Task: estimate the DFT-r2SCAN result for Sr<sub>3</sub>MgSn<sub>3</sub> intermetallic (#59).
Answer: formation energy -0.7 eV per atom

Task: estimate the DFT-r2SCAN result for a (311) slab of zirconium boride (ZrB<sub>12</sub>) (#225) (remark: perhaps lowered by a distortion).
Answer: surface formation energy 2.8 J/m^2

Q: What does r2SCAN+rVV10 give for RbDyCdSe3 (Cmcm)?
A: The incompressibility is 28 GPa.

Task: estimate the DFT-r2SCAN result for a (10-10) slab of Y<sub>2</sub>CTe (#194).
Answer: workfunction 4.0 eV

As measured, Ga0.5In0.5As (alloy) has a band gap of 0.8 eV (polycrystal, 100 K, direct, n = 5e16 to 2.5e18 cm-3, photoconductivity).
Q: What does DD-RSH-CAM with spin-orbit coupling give for CuAu-type InGaAs<sub>2</sub>?
A: The calculated bandgap energy is 0.6 eV.

Task: estimate the r2SCAN+rVV10 result for CrI<sub>2</sub>Cl (#12).
Answer: formation energy -0.9 eV per atom

Q: What does DFT-HSE06 give for barium bismuth magnesium oxide (Ba<sub>4</sub>Bi<sub>3</sub>MgO<sub>12</sub>) (#229)?
A: The cell volume per atom is 15 Å³ per atom.

Task: estimate the r2SCAN+rVV10 result for C<sub>6</sub>H<sub>4</sub>B<sub>2</sub>O<sub>4</sub> (#61).
Answer: net magnetic moment μ 0.0 μB/atom

Task: estimate the optB86b-vdW result for tantalum niobium sulfide (TaNbS<sub>4</sub>) (#6).
Answer: ρ<sub>calc</sub> 5.75 g/cm3, decomposition energy (negative if stable) 4 meV atom⁻¹ and density of states at the Fermi level 0.74 per eV per atom

Q: What does DFT-r2SCAN give for calcium tin telluride (Ca<sub>3</sub>SnTe<sub>4</sub>) (#123)?
A: The ρ<sub>calc</sub> is 4.77 g/cm3, the decomposition energy (negative if stable) is 11 meV atom⁻¹ and the cohesion energy is 3.82 eV per atom.

Q: What does DFT-r2SCAN give for scandium tantalum nitride (ScTaN<sub>2</sub>) (#166)?
A: The net magnetic moment μ is 0.0 μB/atom.

Q: What does DFT-r2SCAN give for a B<sub>i</sub> center in tantalum aluminum carbide (Ta<sub>3</sub>Al<sub>2</sub>C) (#213) (remark: with one C atom pushed out of its site)?
A: The E<sub>b</sub> of one added B atom is -1.54 eV and the ΔV<sub>rel</sub>(B_i) is 9.1 Å3.

Task: estimate the r2SCAN+rVV10 result for Sc6CoBi2 (P-62m).
Answer: ρ<sub>calc</sub> 6.11 g/cm3, decomposition energy (negative if stable) 7 meV atom⁻¹, cohesion energy 4.43 eV per atom and density of states at the Fermi level 0.60 per eV per atom

Q: What does DFT-PBEsol give for Sc2CuAl3 (R-3m)?
A: The ρ<sub>calc</sub> is 3.86 g/cm3, the decomposition energy (negative if stable) is -4 meV atom⁻¹ and the density of states at the Fermi level is 0.76 per eV per atom.

Task: estimate the r2SCAN+rVV10 result for ZnIn<sub>2</sub>SeS<sub>3</sub> (#1).
Answer: shear modulus G 21 GPa and tensile modulus 53 GPa

Q: What does r2SCAN+U+rVV10 give for lithium molybdenum oxide (Li<sub>4</sub>Mo<sub>3</sub>O<sub>8</sub>) (#5)?
A: The maximum local magnetic moment is 1.04 μB and the net magnetization is 0.00 T.

Q: What does DFT-r2SCAN give for La<sub>2</sub>Sc<sub>2</sub>Si<sub>2</sub>O (#139)?
A: The crystal elongation from the Wulff construction is 1, the equilibrium crystal shape (ECS) flatness is 1.52, the dominant facet family's share of the equilibrium crystal shape (ECS) area is 35 %, the surface energy weighted by Wulff facet area fractions is 1.06 J/m^2, the formation energy at a particle size of 5 nm is -1.375 eV per atom and the equilibrium morphology sphericity is 0.90.

Task: estimate the r2SCANh result for Ca8YIn15O32 (R-3m).
Answer: calculated bandgap energy 3.5 eV

Q: What does r2SCAN+rVV10, against HSE06's band edges give for a Li<sub>i</sub> center in silver magnesium gallium telluride (AgMg<sub>2</sub>GaTe<sub>4</sub>) (#121)?
A: The donor level below the CBM is 0.44 eV, the acceptor ionisation energy (E<sub>A</sub> − E<sub>V</sub>) is 1.74 eV and the depth ΔE of the deepest defect level from the closer of E<sub>c</sub> and E<sub>v</sub> is 0.44 eV.

Q: What does r2SCAN+rVV10 give for niobium telluride (NbTe<sub>3</sub>) (#63)?
A: The cell volume per atom is 27 Å³ per atom.

Task: estimate the r2SCAN, against HSE06's band edges result for a Sn<sub>Bi</sub> center in bismuth molybdenum oxide (Bi<sub>28</sub>Mo<sub>2</sub>O<sub>47</sub>) (#1).
Answer: donor level below the CBM 1.10 eV, acceptor ionisation energy (E<sub>A</sub> − E<sub>V</sub>) 1.59 eV, depth ΔE of the deepest defect level from the closer of E<sub>c</sub> and E<sub>v</sub> 1.10 eV, defect PL peak position 0.44 eV and classical carrier capture barrier ΔE<sub>b</sub> 0.04 eV

Task: estimate the DFT-r2SCAN result for a (114) slab of palladium copper germanide (Pd<sub>4</sub>Cu<sub>3</sub>Ge) (#139).
Answer: workfunction 4.8 eV

Q: What does DFT-r2SCAN give for iron rhodium germanide (FeRh<sub>4</sub>Ge<sub>2</sub>) (#139)?
A: The shear modulus G is 62 GPa and the tensile modulus is 168 GPa.

Q: What does r2SCAN+U give for a (01-12) slab of Na<sub>2</sub>BaMnV<sub>2</sub>O<sub>8</sub> (#147)?
A: The VBM depth below vacuum is 5.2 eV.